hexagonal La2O3 [P-3m1], Cu on La's site, charge +1, spin 1/2, about C1 symmetry, nucleus: La with 7 O at 2.33 to 2.78 Å, 2.78 Å from the atom with the most spin by DD-PBE0 on HSE06 geometries (remark: a lower, rearranged state exists; the isotropic part lacks core polarization) -> isotropic hyperfine constant a_iso of ¹³⁹La -12.1 MHz, anisotropic HF constant b of ¹³⁹La (defined by A∥ = a + 2b) -1.04 MHz
HfO2 [Pca21], La on Hf's site next to Zr on Hf's site, charge 0, spin 1/2, about C1 symmetry, nucleus: La with 8 O at 2.29 to 2.97 Å, part of the defect, 2.32 Å from the atom with the most spin by PBEsol on HSE06 geometries (remark: a lower, rearranged state exists; the electron may be partly the host's own; the isotropic part lacks core polarization) -> isotropic hyperfine constant a_iso of ¹³⁹La 71.7 MHz, anisotropic HF constant b of ¹³⁹La (defined by A∥ = a + 2b) 55.0 MHz